1. BaO7Sr2Ti2 (No. 139): r2SCAN enthalpy of formation -3.37 eV per atom